First-principles data

## Al<sub>4</sub>CoNiRu<sub>2</sub> (space group Cmmm), Ir atom occupying a Ru lattice site, Ir doping level: 25%
r²SCAN results
lattice constant a: 5.913 Å
lattice constant b: 11.46 Å
lattice constant c: 2.948 Å
mean distance from the doped site to its 14 nearest neighbours: 2.713 Å
change in volume per atom: 0.153 %

## Al<sub>3</sub>Hf<sub>3</sub>Nb<sub>2</sub> (space group P6<sub>3</sub>/mcm), Sc atom occupying a Nb lattice site, Sc doping level: 12.5%
PBEsol results
lattice constant a: 8.016 Å
lattice constant c: 5.347 Å
mean distance from the doped site to its 8 nearest neighbours: 2.799 Å
change in volume per atom: 0.924 %

## C<sub>5</sub>NbTa<sub>2</sub>Ti<sub>2</sub> (space group R3m), N atom occupying a C lattice site (next to 3 Nb and 3 Ta), N doping level: 6.67%
r²SCAN results
lattice constant a: 3.128 Å
lattice constant c: 38.24 Å
mean distance from the doped site to its 6 nearest neighbours: 2.297 Å
change in volume per atom: -0.045 %

## ordered Mg<sub>0.25</sub>Cd<sub>0.25</sub>Zn<sub>0.5</sub>O (space group Pmm2), biaxially strained by -3% in the (100) plane (tetragonal {100})
LDA results
lattice constant a: 3.373 Å
lattice constant b: 6.398 Å
lattice constant c: 4.461 Å

## MgTaReZn (space group F-43m), V substituting for Re, 1 in 8
PBEsol results
lattice constant a: 6.316 Å
mean distance from the doped site to its 8 nearest neighbours: 2.767 Å
change in volume per atom: 0.441 %

## Bi, (11-20) film, about 12 Å thick
PBE results
lattice constant a: 4.827 Å
lattice constant b: 6.655 Å
mean distance to the nearest neighbour: 3.006 Å
height between the outermost atoms: 8.806 Å

## GeSi<sub>11</sub> (space group P3m1)
LDA results
lattice constant a: 3.817 Å
lattice constant c: 18.95 Å

## O<sub>3</sub>TiZn (space group P-1), Mg atom occupying a Zn lattice site, 1-in-6 replacement
PBEsol results
lattice constant a: 3.166 Å
lattice constant b: 5.812 Å
lattice constant c: 6.595 Å
mean distance from the doped site to its 6 nearest neighbours: 2.107 Å
change in volume per atom: -0.117 %

## Cu<sub>5</sub>W (space group P6<sub>3</sub>22)
PBEsol results
lattice constant a: 4.451 Å
lattice constant c: 8.540 Å

## CoFe<sub>2</sub>Ni (space group P4/mmm)
PBEsol results
lattice constant a: 2.875 Å
lattice constant c: 5.368 Å
density: 8.580 g/cm³
mean distance to the nearest neighbour: 2.436 Å
shortest distance between two atoms: 2.435 Å

## WMo3S4Se4 (space group P3m1), Sb substituting for Mo (site 1 of 3), 1 in 9
PBE+D3(BJ) results
lattice constant a: 3.239 Å
lattice constant c: 24.93 Å
mean distance from the doped site to its 6 nearest neighbours: 2.711 Å
change in volume per atom: 1.941 %

## L11 CuPt (space group R-3m)
PBE results
lattice constant a: 2.741 Å
lattice constant c: 12.96 Å
density: 15.29 g/cm³
mean distance to the nearest neighbour: 2.677 Å
shortest distance between two atoms: 2.677 Å
experimental value: a = 2.7, c = 12.9 Å (L1_1 (rhombohedral, ordered)); CuPt (rhombohedral mineral, R-3m): density = 15.63 g/cm³ (calculated from X-ray cell)